DFT results

With r2SCAN+rVV10, we obtain for NbAs [P-6m2] a density of 7.98 g/cm³, an energy above competing phases of 6 meV/atom, a cohesive energy of 5.73 eV/atom and a states at Fermi level of 0.17 per eV per atom. Experimentally, NbAs (tetragonal, I41md) has a density of 7.93 g/cm³.
Calculations on O4 P1 Pr3 Zn1 [R-3m, #166] with DFT (r2SCAN) yield a density of 6.37 g/cm³ and an energy above competing phases of 6 meV/atom.
With r2SCAN+rVV10, we obtain for YbC2 [I4/mmm] a density of 7.95 g/cm³, an energy above competing phases of 10 meV/atom, a cohesive energy of 6.20 eV/atom and a states at Fermi level of 0.89 per eV per atom. In the lab, YbC2 (I4/mmm) shows a density of 8.097 g/cm³ (X-ray).
With DFT (r2SCAN), we obtain for SrLaSb (strontium lanthanum antimonide) [I4/mmm, #139] a density of 5.47 g/cm³, an energy above competing phases of 11 meV/atom, a cohesive energy of 3.82 eV/atom and a states at Fermi level of 0.68 per eV per atom.
With DFT (PBEsol), we obtain for intermetallic Pt3Zn [P2/m, #10] a density of 18.55 g/cm³ and a states at Fermi level of 0.82 per eV per atom.
Calculations on Ra2FeNbO6 [Fm-3m] with DFT (r2SCAN) yield a density of 8.32 g/cm³, an energy above competing phases of 18 meV/atom and a cohesive energy of 5.85 eV/atom.
With r2SCAN+rVV10, we obtain for BaBe3O4 (barium beryllium oxide) [P-62c, #190] a density of 4.42 g/cm³, an energy above competing phases of -6 meV/atom and a cohesive energy of 6.15 eV/atom.
With r2SCAN+rVV10, we obtain for Cs1 La1 S4 Si1 [Pnma, #62] a density of 3.67 g/cm³, an energy above competing phases of -56 meV/atom and a cohesive energy of 4.91 eV/atom. When Cs1 La1 S4 Si1 (orthorhombic) is measured, the density is 3.659 g/cm³ (single crystal, calculated from X-ray cell).